GdS2 (space group P21/c) by PBEsol -> largest single-site spin moment (m_max) 6.770 Bohr magnetons